Ga(NH3)F3 (Aem2), conduction-band electrons
functional: HSE06+SOC
Seebeck coefficient at 300 K (doping 1e+18 per cm³): -412 μV/K
Seebeck coefficient at 300 K (doping 1e+19 per cm³): -220 μV/K
Seebeck coefficient at 300 K (doping 1e+20 per cm³): -72 μV/K

SrZrGe2O7 (C2), conduction-band electrons
functional: r²SCAN+SOC
Seebeck coefficient at 300 K (doping 1e+18 per cm³): -403 μV/K
Seebeck coefficient at 300 K (doping 1e+19 per cm³): -213 μV/K
Seebeck coefficient at 300 K (doping 1e+20 per cm³): -69 μV/K

GaAlTe3 (Cc), conduction-band electrons
functional: HSE06+SOC
Seebeck coefficient at 300 K (doping 1e+18 per cm³): -384 μV/K
Seebeck coefficient at 300 K (doping 1e+19 per cm³): -195 μV/K
Seebeck coefficient at 300 K (doping 1e+20 per cm³): -66 μV/K
Seebeck coefficient at 300 K (doping 1e+21 per cm³): -30 μV/K

rhombohedral Al4C3 (R-3m), electrons
functional: r²SCAN+SOC
Seebeck coefficient at 300 K (doping 1e+18 per cm³): -510 μV/K
Seebeck coefficient at 300 K (doping 1e+19 per cm³): -317 μV/K
Seebeck coefficient at 300 K (doping 1e+20 per cm³): -156 μV/K
Seebeck coefficient at 300 K (doping 1e+21 per cm³): -36 μV/K

ordered MgTe0.75Se0.25 (R3m), conduction-band electrons
functional: HSE06+SOC
Seebeck coefficient at 300 K (doping 1e+18 per cm³): -300 μV/K
Seebeck coefficient at 300 K (doping 1e+19 per cm³): -126 μV/K
Seebeck coefficient at 300 K (doping 1e+20 per cm³): -33 μV/K

Pd3Bi2Se2 (C2/m), hole transport
functional: HSE06+SOC
Seebeck coefficient at 300 K (doping 1e+18 per cm³): -5 μV/K
Seebeck coefficient at 300 K (doping 1e+19 per cm³): -5 μV/K
Seebeck coefficient at 300 K (doping 1e+20 per cm³): -5 μV/K
Seebeck coefficient at 300 K (doping 1e+21 per cm³): -8 μV/K

BN (P-6m2), holes
functional: HSE06+SOC
Seebeck coefficient at 300 K (doping 1e+18 per cm³): 719 μV/K
Seebeck coefficient at 300 K (doping 1e+19 per cm³): 521 μV/K
Seebeck coefficient at 300 K (doping 1e+20 per cm³): 322 μV/K
Seebeck coefficient at 300 K (doping 1e+21 per cm³): 121 μV/K

AgRhGeS4 (Imma), hole transport
functional: r²SCAN+SOC
remark: The undoped crystal's own electrons and holes change the coefficient by 10 μV/K or more up to 10¹⁹ per cm³ at 900 K, and the second set's often at heavier doping and lower temperature too. Those values hang on the gap, and on giving electrons and holes the same relaxation time. r2SCAN usually makes a gap too narrow. HSE06 gives these bands a gap of 1.52 eV
Seebeck coefficient at 300 K (doping 1e+18 per cm³): 564 μV/K
Seebeck coefficient at 300 K (doping 1e+19 per cm³): 368 μV/K
Seebeck coefficient at 300 K (doping 1e+20 per cm³): 188 μV/K
Seebeck coefficient at 300 K (doping 1e+21 per cm³): 86 μV/K

AgZnF3 (R-3c), holes
functional: r²SCAN+SOC
remark: The holes are so heavy that they may hop rather than move in bands, which the calculation assumes
Seebeck coefficient at 300 K (doping 1e+18 per cm³): 895 μV/K
Seebeck coefficient at 300 K (doping 1e+19 per cm³): 696 μV/K
Seebeck coefficient at 300 K (doping 1e+20 per cm³): 498 μV/K
Seebeck coefficient at 300 K (doping 1e+21 per cm³): 299 μV/K

Hf3GeO8 (I-42m), conduction-band electrons
functional: HSE06+SOC
Seebeck coefficient at 300 K (doping 1e+18 per cm³): -667 μV/K
Seebeck coefficient at 300 K (doping 1e+19 per cm³): -469 μV/K
Seebeck coefficient at 300 K (doping 1e+20 per cm³): -278 μV/K
Seebeck coefficient at 300 K (doping 1e+21 per cm³): -122 μV/K

ordered Mg0.75Zn0.25O (Cm), conduction-band electrons
functional: r²SCAN+SOC
Seebeck coefficient at 300 K (doping 1e+18 per cm³): -352 μV/K
Seebeck coefficient at 300 K (doping 1e+19 per cm³): -168 μV/K
Seebeck coefficient at 300 K (doping 1e+20 per cm³): -48 μV/K

Li2ZnGeS4 (Pc), conduction-band electrons
functional: HSE06+SOC
Seebeck coefficient at 300 K (doping 1e+18 per cm³): -631 μV/K
Seebeck coefficient at 300 K (doping 1e+19 per cm³): -433 μV/K
Seebeck coefficient at 300 K (doping 1e+20 per cm³): -242 μV/K
Seebeck coefficient at 300 K (doping 1e+21 per cm³): -70 μV/K

CaNb2O4 (Pbcm), conduction-band electrons
functional: HSE06+SOC
Seebeck coefficient at 300 K (doping 1e+18 per cm³): -609 μV/K
Seebeck coefficient at 300 K (doping 1e+19 per cm³): -412 μV/K
Seebeck coefficient at 300 K (doping 1e+20 per cm³): -228 μV/K
Seebeck coefficient at 300 K (doping 1e+21 per cm³): -80 μV/K

CuSn2As3 (Cc), conduction-band electrons
functional: r²SCAN+SOC
remark: The undoped crystal's own electrons and holes change the coefficient by 10 μV/K or more up to 10¹⁹ per cm³ at 300 K, up to 10²⁰ at 600 K and up to 10²⁰ at 900 K, and the second set's often at heavier doping and lower temperature too. Those values hang on the overlap, and on giving electrons and holes the same relaxation time. r2SCAN can close a real gap
Seebeck coefficient at 300 K (doping 1e+18 per cm³): -58 μV/K
Seebeck coefficient at 300 K (doping 1e+19 per cm³): -116 μV/K
Seebeck coefficient at 300 K (doping 1e+20 per cm³): -95 μV/K
Seebeck coefficient at 300 K (doping 1e+21 per cm³): -24 μV/K

boron subphosphide (R-3m), conduction-band electrons
functional: r²SCAN+SOC
Seebeck coefficient at 300 K (doping 1e+18 per cm³): -490 μV/K
Seebeck coefficient at 300 K (doping 1e+19 per cm³): -294 μV/K
Seebeck coefficient at 300 K (doping 1e+20 per cm³): -121 μV/K
Seebeck coefficient at 300 K (doping 1e+21 per cm³): -33 μV/K

ordered Ba0.75Sr0.25O (Pm-3m), conduction-band electrons
functional: r²SCAN+SOC
Seebeck coefficient at 300 K (doping 1e+18 per cm³): -519 μV/K
Seebeck coefficient at 300 K (doping 1e+19 per cm³): -322 μV/K
Seebeck coefficient at 300 K (doping 1e+20 per cm³): -142 μV/K
Seebeck coefficient at 300 K (doping 1e+21 per cm³): -36 μV/K